Simulation summary

formula; space group; case; functional; remark; result
L10 CoPt; P4/mmm, No. 123; ε = +2% along [001], all other strain components zero; MEAM (force field); -; lowest optical phonon at the zone centre (negative if imaginary) 167.5 cm⁻¹
CaAuAs; P63mc; -; AM05; doubtful: it includes the strain energy of another functional's geometry; energy of formation -0.85 eV/atom